Simulation summary

- reaction Rh(PF3)2* → Rh(PF3)* + PF3* on Si-terminated MnP-type RhSi(011) (axes b < a < c): rev-vdW-DF2 Rh-P distance in the transition state (breaking bond) 3.66 Å, magnitude of the transition state's imaginary frequency (rigid slab) 67 cm-1, net Bader charge on the adsorbate in the transition state -0.58 e, zero-point correction to the forward barrier -0.04 eV